DFT results

r²SCAN predicts that Ti5Ir3C [P63/mcm] has a formation energy of -0.80 eV/atom.
r²SCAN predicts that triclinic As3Fe4P2S3 [P1, No. 1] has a shear modulus of 121.1 GPa and a Young's modulus of 282 GPa.
HSE predicts that hexagonal BeO4Pb3 [P63, No. 173] has a calculated band gap of 3.39 eV.
HSE predicts that monoclinic LaNbO6Ra2 [C2/m, No. 12] has a volume of 16.6 Å³/atom.